DFT results

RPBE//rev-vdW-DF2 predicts that Ta2Si (space group No. 140) has an enthalpy of formation of -0.55 eV/atom. In the lab, it shows a formation enthalpy of -125.6 kJ/mol (298 K). transition-state theory on optB88-vdW//r2SCAN+rVV10 (no better than guessing on published processes) gives the initial uptake of MoCl5 after the inhibitor acetylacetone (enol) (100 Pa; a layer with a one-molecule gap in each cell wherever it stays) on clean (001) surface of C54-phase TiSi2 compared with an amorphous SiO2 surface bearing 4.1 OH/nm² (precursor at 10 Pa) (remark: r2SCAN+rVV10 missed its lab check on sticking probabilities; first steps on ideal surfaces, not a film's selectivity; one patch of a glass that a learned potential made; the slab has a lower form; this approach missed its lab check on selectivity; uptake on SiO2 may be too low; uptake on TiSi2(001) may be too high) a log₁₀ of the uptake-rate ratio of TiSi2(001) to SiO2 at 250 °C of 0.0, a log₁₀ of the uptake-rate ratio of TiSi2(001) to SiO2 at 400 °C of 0.4 and a log₁₀ of the uptake-rate ratio of TiSi2(001) to SiO2 at 550 °C of 1.0. r2SCAN+rVV10//rev-vdW-DF2 predicts that the reaction Mo(CH3NCH2)(N(CH3)2)3* → Mo(N(CH3)2)3* + CH3NCH2* on Mo(111) (remark: this method puts whole depositions too far uphill) has a reaction energy at infinite separation of the adsorbed species of -2.39 eV. HSE06 gives monoclinic (P21/c) ZrO2 with La on 12.5% of the cation sites and compensating vacancies on 3.12% of the O sites, with the dopants clustered on neighbouring sites (stress-free, Zr28La4O62 cell) (remark: not checked against measurements; a more distorted form of the stress-free monoclinic phase is lower) a smallest of the three pseudocubic lattice parameters of 5.215 Å, an intermediate edge length of the pseudocubic cell of 5.234 Å and a long-axis lattice parameter of the pseudocubic cell of 5.402 Å. r2SCAN gives an adsorbed Al atom on Al-terminated NiAl(111) (CsCl structure) (ideal cut, lowest-energy termination) (remark: this method missed its lab check on pure metals' adatoms; this ideal face wouldn't be stable in equilibrium) a diffusion barrier E_m of 0.77 eV and a sum of formation and migration energies for diffusion, stoichiometric composition at 300 °C of 1.21 eV. r2SCAN on HSE06 geometries predicts that a C interstitial in α-quartz SiO2 (charge +1, spin 1/2, about C1 symmetry, nucleus: Si with 3 O at 1.58 Å and 1 C at 1.97 Å, 2.69 Å from the atom with the most spin) (remark: a lower, rearranged state exists) has a N↑ − N↓ in the atom's Voronoi cell of 0.096 electrons. ωB97M-V/C-PCM//B3LYP-D4 gives the aqueous cleavage of the Si-O bond of SiF3-OSi(OH)3 (a cluster model of SiO2) by H2F3⁻ (3 further explicit waters, etchant at 1 mol/L, associative path) (remark: this method missed its lab check; the change with temperature is unreliable) a log10 of the Eyring rate constant per bond (s⁻¹) at 80 °C and 1 M etchant of 8.1. binary-encounter-Bethe (BEB) theory on Hartree-Fock orbitals with an ωB97M-V threshold predicts that gaseous hmds (name: bis(trimethylsilyl)aminyl radical) (remark: not checked against measurements) has a total electron-impact ionization cross section at 70 eV of 24.9 Å², a total electron-impact ionization cross section at 100 eV of 24.1 Å², a total electron-impact ionization cross section at 200 eV of 18.9 Å², a total electron-impact ionization cross section at 500 eV of 10.9 Å² and a total electron-impact ionization cross section at 1000 eV of 6.59 Å². r2SCAN-D4//ωB97X-D3(BJ) gives the gas-phase DEA reaction WO2F + e⁻ → WOF + O⁻ (remark: not checked against measurements) a thermochemical reaction threshold ΔE(0 K) of 5.87 eV. r2SCAN+rVV10 gives hydroxylated bixbyite Y2O3(111) (3.1 bridging OH/nm²) after adsorption of 3.1 HF/nm² (1.94 nm² cell) (remark: a rebuilt layer, which a real surface needn't reach) an avg. Bader partial charge prior to modification, surface Y binding 1 added F of 2.21 e, a mean QTAIM (Bader) atomic charge of surface Y in the modified surface, 1 added F attached of 2.25 e, an initial mean bond distance to back-bonded O neighbours, intact bonds, for surface Y that takes up 1 added F of 2.301 Å and a ⟨d(Y–O)⟩ of the intact back bonds after modification for surface Y bonded to 1 of the added F atoms of 2.333 Å. r2SCAN gives an O atom (bonded to 2 In and 1 Zn; 2.79 Å from the defect) at an O vacancy (charge +2; the missing O was bonded to 2 In and 2 Zn; nearest metals Zn at 2.3 Å, In at 2.5 Å, Zn at 2.6 Å, In at 3.1 Å and In at 3.3 Å) in amorphous In-Ga-Zn oxide (In:Ga:Zn = 4:2:3) (remark: such values missed their lab check; a learned potential made the glass) a ¹⁷O quadrupolar coupling constant C_Q of 6.12 MHz and an asymmetry η_Q of the quadrupole coupling tensor of 0.19. r2SCAN predicts that the Σ9 (114)[1-10] symmetric tilt grain boundary in diamond-cubic Si (remark: not checked against measurements; a lower structure may exist; may depend on the cell's size) has an excess energy of the grain boundary per unit area of 0.450 J/m2 and a boundary excess volume V_xs per unit area of 0.36 Å. transition-state theory on HSE06-D3(BJ)//r2SCAN+rVV10 predicts that bis(ethylcyclopentadienyl)ruthenium adsorbed on a full inhibitor layer of trimethoxy(propyl)silane (bound by Si(nPr)(OMe)3 + H* → SiC5H13O2* + CH4O; 2.0 per nm²) on amorphous WO3 slab with a surface OH density of 4.1 per nm², modeling the native oxide on tungsten (1.46 nm² cell) (remark: not checked against measurements; one patch of a glass that a learned potential made; with estimated vibrations) has an Arrhenius E_des for intact molecular desorption at 250 °C of 0.76 eV, a log10 of the rate constant for non-dissociative desorption in s⁻¹ at 150 °C of 9.1, a log10 of the rate constant for non-dissociative desorption in s⁻¹ at 250 °C of 10.9 and a log10 of the rate constant for non-dissociative desorption in s⁻¹ at 350 °C of 12.0. ωB97M-V/SMD//B3LYP-D4 predicts that the second transition state in the aqueous cleavage of the Ge-O bond of GeF3-OSiH3 (a cluster model of SiGe's oxide) by HF2⁻ (3 further explicit waters, etchant at 1 mol/L, associative path; at this point: Ge-F forms and H transfer) has a Ge(central)–O(leaving) Wiberg index of 0.72, a net atomic charge of the germanium centre from intrinsic atomic orbitals of 1.90 e, an IAO charge q(O) of the leaving atom of -0.99 e and a WBI of the forming Ge–F bond of 0.04. r2SCAN + transition-state theory with a kT/h prefactor gives an As3≡Ga• dangling bond near the HfO2/GaAs(110) interface (1.0 Å into the GaAs from interface 2, the lower (110) face of GaAs against HfO2, total charge +1, reaction: Ga-H + H on an anion → bare Ga + H2) (remark: one path at one site in one model; not checked against measurements) a log10 k_−1 (k_−1 in s⁻¹, reverse step, ZPE-corrected) at 125 °C of 6.5 and a log10 k_−1 (k_−1 in s⁻¹, reverse step, ZPE-corrected) at 400 °C of 9.3. ωB97M-V//ωB97X-D3(BJ) predicts that gaseous AlMe(AsH3) (name: (arsine)(methyl)aluminium) has a multiplicity of the electronic ground state of 1. PBEsol on rescaled r2SCAN geometries predicts that a freestanding 0.5 nm (010) film of NiSi (space group No. 62) (3 atomic layers) (remark: not checked against measurements) has an energy per atom relative to the bulk crystal at 0 K of 0.619 eV/atom and an excess energy per unit nominal surface area at 0 K of 2.10 J/m2. r2SCAN predicts that a Ga atom (with a share of the trapped electrons; neighbours O at 1.90, 1.91 and 1.92 Å; nearest metal Ga at 2.41 Å; 1.71 Å from the defect) at an O vacancy holding one H (charge -1; as H on metal; the missing O was bonded to 3 Ga; nearest metals Ga at 1.7 Å, Ga at 1.9 Å, Ga at 2.3 Å, Ga at 3.4 Å and Ga at 3.6 Å) in amorphous Ga2O3 (remark: a learned potential made the glass; metals trap two of the electrons, and in HSE06 such forms are almost never as stable as charge +1) has a sphere-projected s population difference for the same atom (defective minus defect-free) of 0.12. a collision-limit estimate on r2SCAN-D4//PBE0-D3(BJ) with Lindemann falloff gives the gas-phase reaction CH3NNH → CH3 + NHN (remark: not checked against measurements) a decadic logarithm of the maximum rate coefficient in s⁻¹ at 300 °C in 100 Pa of N2 of -3.5. ωB97M-V/SMD//B3LYP-D4 predicts that the second transition state in the aqueous cleavage of the Si-O bond of SiH3-OH by HF2⁻ (3 further explicit waters, etchant at 1 mol/L, associative path; at this point: 2 H transfers) has a Si(central)–O(leaving) Wiberg index of 0.46, a net atomic charge of the silicon centre from intrinsic atomic orbitals of 1.05 e and an IAO charge q(O) of the leaving atom of -0.84 e. harmonic transition-state theory on RPBE//rev-vdW-DF2 predicts that Si2H6* → SiH3SiH2* + H* on the Si-terminated Mo3Si(110) surface (remark: an adsorbate has partly split; the barrier may be too low, as DFT didn't follow the whole path) has a log10 of the rate constant of the forward reaction in s⁻¹ at 200 °C of 12.4, a log10 of the rate constant of the forward reaction in s⁻¹ at 300 °C of 12.7, a log10 of the rate constant of the forward reaction in s⁻¹ at 400 °C of 13.0 and a lg(k_rev/s⁻¹) at 300 °C, site-normalised, unit coverages of 10.3. r2SCAN gives In at the Σ3 (112)[1-10] symmetric tilt grain boundary in fcc Cu (one solute atom per 0.63 nm²) (remark: only its sign was checked against measurements) a Rice-Wang ΔW_sep per solute, no solute migration to a better surface site after cleavage (< 0 embrittling) of -0.48 eV and a change in the Griffith work of interfacial separation due to the solute (solute left at the site where cleavage finds it) of -0.12 J/m2. RPBE//rev-vdW-DF2 predicts that the reaction CCHCH2CCCHCHC* → CCHCH2CC* + CHCHC* on Ru(0001) (remark: not checked against measurements) has a reaction energy at infinite separation of the adsorbed species of 0.13 eV. HSE06 predicts that vanadium on W's site beside an adatom of H in free-standing monolayer 2H-WS2 (remark: the same atoms are lower as another defect; not checked against measurements) has a binding energy E_b (neutral pair from neutral constituents, > 0 is attractive) of 1.77 eV.